1. (11-20) ordered AlP0.5As0.25Sb0.25 surface (R3m, #160), 10.1 Å film: HSE VBM depth below vacuum 5.38 eV
2. (11-20) TiTl2F6 surface (P-3m1, #164), 11.8 Å film: HSE03 VBM depth below vacuum 8.31 eV